{"compound": "Pb2SnI6", "space_group": "No. 12", "method": "r2SCAN+rVV10", "mean distance from the Pb site to its 6 nearest neighbours [Å]": 3.232}
{"compound": "Pb2CaSnTe4", "space_group": "No. 10", "method": "DFT-PBEsol", "mean distance from the Pb site to its 6 nearest neighbours [Å]": 3.227}
{"compound": "Li2PbI4", "space_group": "No. 12", "method": "DFT (r2SCAN)", "mean distance from the Pb site to its 6 nearest neighbours [Å]": 3.249}